First-principles data

Task: estimate the harmonic transition-state theory on rev-vdW-DF2 result for the reaction CH3NCH2* → CH3NCH* + H* on Al-terminated Al3Ti(110) (remark: this method missed its lab check on barriers).
Answer: log10(k_f/s⁻¹) at 200 °C 9.1, log10(k_f/s⁻¹) at 300 °C 9.9, log10(k_f/s⁻¹) at 400 °C 10.4, log10(k_rev/s⁻¹) at 300 °C, per site at unit coverages 10.0 and log10 γ at 300 °C, γ = reaction probability per gas-surface collision 0.0

Q: What does transition-state theory on rev-vdW-DF2//r2SCAN+rVV10 give for the reaction Ge-H* + WF6 → Ge-WF5* + HF (ligand exchange on a hydrogen-ended surface) on Ge(100)-(2×1), with one H on each dimer atom (1.28 nm² cell) (remark: not checked against measurements)?
A: The log₁₀ of the first-order rate constant for reaction from the adsorbed state, in s⁻¹, at 300 °C is -1.5 and the log₁₀ of the first-order rate constant for reaction from the adsorbed state, in s⁻¹, at 400 °C is 0.5.

Task: estimate the r2SCAN+rVV10//rev-vdW-DF2 result for W((CH3)3CN)(N(CH3)2)2 adsorbed on W(110) (remark: the same calculation in rev-vdW-DF2 missed its lab check).
Answer: E_f (vs. W(s), CH4(g), NH3(g), H2(g)) 3.77 eV

Task: estimate the ωB97M-V//ωB97X-D3(BJ) result for the gas-phase oxidative addition IrCp(CO) + SiH2Cl2 → IrH(SiHCl2)Cp(CO) (remark: this method missed its lab check on transition metals' reaction enthalpies; strong spin-orbit coupling is left out).
Answer: enthalpy change from reactants to products at 298 K -324.0 kJ mol⁻¹, reaction free energy ΔG at 100 °C and 1 bar -252.1 kJ mol⁻¹, reaction free energy ΔG at 200 °C and 1 bar -232.0 kJ mol⁻¹, reaction free energy ΔG at 300 °C and 1 bar -212.0 kJ mol⁻¹ and reaction free energy ΔG at 400 °C and 1 bar -192.1 kJ mol⁻¹

Task: estimate the optB88-vdW//r2SCAN+rVV10 result for the reaction Ru(EtCp)2 → C14H17Ru* + H* (by C-H scission; Ru(EtCp)2 = bis(ethylcyclopentadienyl)ruthenium) at a full inhibitor layer of bis(dimethylamino)dimethylsilane (bound by SiMe2(NMe2)2 → SiC6H17N2* + ½ H2; 1.9 per nm²), less one molecule per cell, on clean Ru(0001) (1.57 nm² periodic slab model) (remark: not checked against measurements; an unconfirmed saddle).
Answer: TS energy relative to separated reactants -0.58 eV, activation barrier from the adsorbed state 0.74 eV and shift of the transition-state energy by the inhibitor, inhibited less uninhibited surface, each at its best site 1.10 eV

Task: estimate the LAK on r2SCAN geometries result for an O atom (bonded to 3 Ga; 2.64 Å from the defect) at an O vacancy holding two H (charge 0; as two H on metals; the missing O was bonded to 1 In and 2 Ga; nearest metals Ga at 1.8 Å, In at 2.2 Å, Ga at 2.5 Å, Ga at 2.9 Å and Ga at 3.5 Å) in amorphous indium gallium oxide with an atomic In:Ga ratio of 3:1 (remark: such values missed their lab check; a learned potential made the glass).
Answer: electric quadrupole coupling constant C_Q of the O-17 nucleus 5.71 MHz

Q: What does DFT-r2SCAN give for an O atom (bonded to 1 In and 2 Ga; to 2 In and 1 Ga without the defect; 1.73 Å from the defect) at interstitial H (charge -1; as a hydroxyl; nearest metals Ga at 2.4 Å, Zn at 2.6 Å, In at 2.7 Å, Ga at 2.8 Å and In at 2.9 Å) in amorphous mixed oxide of indium, gallium and zinc in the atomic proportions 3:2:1 (remark: such values missed their lab check; a learned potential made the glass; it may ionize in a larger cell; metals trap two of the electrons, and in HSE06 such forms are almost never as stable as charge +1)?
A: The electric quadrupole coupling constant C_Q of the O-17 nucleus is -2.87 MHz and the EFG asymmetry parameter η is 0.89.

Task: estimate the RPBE//rev-vdW-DF2 result for γ-ZrH (remark: not checked against measurements).
Answer: harmonic formation free energy at 200 °C relative to solid Zr and gaseous H2 at 1 bar -0.172 eV atom⁻¹, harmonic formation free energy at 300 °C relative to solid Zr and gaseous H2 at 1 bar -0.135 eV atom⁻¹ and harmonic formation free energy at 400 °C relative to solid Zr and gaseous H2 at 1 bar -0.097 eV atom⁻¹

Q: What does PW6B95-D3(BJ)//ωB97X-D3(BJ) give for the gas-phase abstraction Ir(MeCp)(cod) + CH3 → Ir(cyclo[CH2CH2CHCHCH2CHCHCH])(MeCp) + CH4 (cod: 1,5-cyclooctadiene) (remark: the same calculation in ωB97M-V missed its lab check on transition metals' reaction enthalpies)?
A: The enthalpy change from reactants to products at 298 K is -64.1 kJ mol⁻¹.

Task: estimate the r2SCAN+rVV10 result for a metal–ferroelectric–metal stack (P4mm BaTiO3 (001) film, IrAl (001) electrodes with Ir termination, short-circuited) (16 cation planes thick, ending in TiO2 below and BaO above, CsCl-type IrAl strained to fit the film, abrupt single-domain model, polarized away from the top interface, planes counted from the interface that the polarization points away from) (remark: not checked against measurements; the electrode is strained by up to 6.2%).
Answer: average atoms-in-molecules (AIM) charge per cation in cation layer 1 1.48 e, average atoms-in-molecules (AIM) charge per cation in cation layer 2 2.25 e, average atoms-in-molecules (AIM) charge per cation in cation layer 3 1.56 e, average atoms-in-molecules (AIM) charge per cation in cation layer 4 2.27 e, average atoms-in-molecules (AIM) charge per cation in cation layer 5 1.56 e and average atoms-in-molecules (AIM) charge per cation in cation layer 6 2.28 e

Task: estimate the rev-vdW-DF2 on r2SCAN+rVV10 geometries result for the reaction Si-Si + H2 → Si-H + H-Si of one molecule with one Si-Si bond in a-SiC:H (42 at.% H, Si40C44H60) (single reaction site chosen for low E_TS, 2.4 Å bond, first shell of attacked Si: 3 C and 1 Si, of leaving Si: 3 C and 1 Si, θ at the leaving atom = 96°, 101° and 118° relative to the bond) (remark: barely checked against measurements; the glass is a bond-switching model; other bonds change too; probably about 0.2 eV too low, to judge by coupled cluster on molecules; the highest of 2 saddles).
Answer: E_TS (vs. free gas + empty glass) 1.99 eV and reaction barrier measured from the molecule's most stable state beside the bond 2.11 eV

Task: estimate the DFT-r2SCAN result for an O atom (bonded to 1 In, 2 Ga and 1 Zn; 2.88 Å from the defect) at an O vacancy holding one H (charge +1; as H on metal; the missing O was bonded to 1 In, 1 Ga and 2 Zn; nearest metals Zn at 1.7 Å, Zn at 1.8 Å, Ga at 2.1 Å, In at 3.0 Å and Zn at 3.2 Å) in a-InGaZnO4 cooled at a rate of 3 × 10¹² K/s (remark: such values missed their lab check; a learned potential made the glass; includes a lasting rearrangement of the glass).
Answer: electric quadrupole coupling constant C_Q of the O-17 nucleus -2.32 MHz and EFG asymmetry parameter η 0.55

Task: estimate the PBEsol on HSE06 geometries result for the model's only Si atom bonded to four O in the amorphous Si2N2O in a stack of Si2N2O on Si(001) (remark: atoms' shifts narrowly missed their lab check; one small model of the interface; the frozen core made Si's shifts 12% too large in test molecules; includes this model's interface dipole).
Answer: initial-state Si 2p binding-energy shift (relative to the mean line inside the Si) 1.62 eV

Q: What does HSE06-D3(BJ)//r2SCAN+rVV10 give for the reaction [C6H4N3]* + RuO4 → [C6H4N3]O2RuO2* at a full inhibitor layer of benzotriazole (bound by benzotriazole + OH* → C6H4N3* + H2O; 2.1 per nm²), less one molecule per cell, on amorphous SiO2 with 4.1×10¹⁴ OH/cm² (1.45 nm² periodic slab model) (remark: not checked against measurements; a higher saddle may lie on the way; an unconfirmed saddle; one patch of a glass that a learned potential made; the reference layer relaxed to a lower form; the slab has a lower form)?
A: The TS energy relative to separated reactants is 0.18 eV and the activation barrier from the adsorbed state is 0.71 eV.

Q: What does HSE06 on r2SCAN+rVV10 geometries give for nonpolar layered hexagonal AlN with its layers held flat and magnesium substituting for 8.33% of the cations and oxygen for 8.33% of the anions (0 GPa, Al44Mg4N44O4 quasirandom supercell, single configuration) (remark: not checked against measurements)?
A: The VBM relative to wurtzite, aligned at the anions is 0.96 eV and the ΔE_c relative to wurtzite (anion-aligned) is 0.35 eV.

Q: What does LAK on r2SCAN geometries give for an O atom (bonded to 2 Ga and 1 Zn at 1.84 to 1.93 Å) in amorphous mixed oxide of indium, gallium and zinc in the atomic proportions 1:3:2 (defect-free quenched configuration #7) (remark: such values missed their lab check; a learned potential made the glass)?
A: The electric quadrupole coupling constant C_Q of the O-17 nucleus is 5.06 MHz.

Q: What does RPBE//rev-vdW-DF2 give for loss of one Br atom from adsorbed AlH3Br to the surface, forming AlH3* and Br*, on Al-terminated Al3Ta(110)?
A: The forward barrier E_a,fwd, referenced to the adsorbed reactant is 0.13 eV.

Task: estimate the r2SCAN+rVV10 result for GaEt3 adsorbed on hydroxylated bixbyite Y2O3(111), with 3.1 bridging OH per nm² (undissociated, 0.52 molecules/nm²).
Answer: sum of the net atomic Bader charges over the adsorbate -0.16 e and vacuum level shift upon adsorption 0.40 eV

Q: What does B3LYP-D4/C-PCM give for the Si–O bond-breaking reaction of the SiO2 model cluster Si(OSiH3)2F-OSiH3 with HO2⁻ (O–O bond retained) in water (1 M etchant, 3 more waters treated explicitly, associative channel) (remark: this method missed its lab check)?
A: The free energy rise between the two structures that determine the ωB97M-V barrier (25 °C) is 57.5 kJ mol⁻¹.

Q: What does DFT-r2SCAN give for F on O's site next to a vacancy of O in α-Al2O3 (R-3c) (charge -1, atom: O with 3 Al at 1.79 to 1.85 Å, 2.6 Å from the defect) (remark: leaves out electrons in basins with no nucleus)?
A: The net Bader charge on O in the ground state is -1.65 e and the Bader charge difference Δq of O (defective minus pristine crystal) is 0.02 e.

Q: What does r2SCAN + SOC give for Ta6Zn7 (R-3m) (relaxed using the r2SCAN functional)?
A: The resistivity–mean free path product for transport along a, constant-λ approximation is 41.0 ×10⁻¹⁶ Ω m², the product of bulk resistivity and electron mean free path for current along c, with constant mean free path is 23.3 ×10⁻¹⁶ Ω m² and the resistivity times electron mean free path (same λ for all states, from the directional mean of the conductivity) is 32.7 ×10⁻¹⁶ Ω m².

Task: estimate the PBE0-D3(BJ) result for gaseous YCp3(PMe3).
Answer: dipole moment μ 4.21 D, HOMO energy level -5.32 eV, calculated frontier orbital energy gap 4.86 eV, zero-point vibrational energy (ZPVE) 962.2 kJ mol⁻¹, entropy at 298 K and standard pressure 628 J/(mol K) and harmonic IR peak position of the most intense band 791 1/cm

Task: estimate the r2SCAN ΔSCF on r2SCAN+rVV10 geometries result for a surface Rh atom (bonded to 9 Rh, and to C of the adsorbate; 0.1 Å above the adsorbate-free surface's top heavy atom) beside intact adsorbed HCHO on clean Rh(111) (adsorbed at a surface density of 1.01 × 10¹⁴ per cm²).
Answer: Rh 3d5/2 BE (vs. E_F, one-point calibration to experiment) 307.00 eV, ΔBE(Rh 3d5/2) vs. the substrate peak -0.22 eV, Rh 3d5/2 XPS shift due to initial-state effects, measured from the substrate's own peak -0.47 eV and Rh 3d5/2 core-level shift from the substrate line (final-state part only) 0.25 eV

Task: estimate the collision-limit rate theory on CCSD(T)//ωB97X-D3(BJ) result for the vapor-phase conversion of Ga(C2H5)3 and Al(CH3)3 into Ga(C2H5)2(CH3) and Al(C2H5)(CH3)2 by exchange of ligands (remark: not checked against measurements; no saddle was found, and the real rate may be far lower).
Answer: common logarithm of an upper bound on the second-order rate coefficient in cm³ molecule⁻¹ s⁻¹ at 100 °C in the infinite-pressure limit -9.6, common logarithm of an upper bound on the second-order rate coefficient in cm³ molecule⁻¹ s⁻¹ at 200 °C in the infinite-pressure limit -9.5, common logarithm of an upper bound on the second-order rate coefficient in cm³ molecule⁻¹ s⁻¹ at 300 °C in the infinite-pressure limit -9.4 and common logarithm of an upper bound on the second-order rate coefficient in cm³ molecule⁻¹ s⁻¹ at 400 °C in the infinite-pressure limit -9.4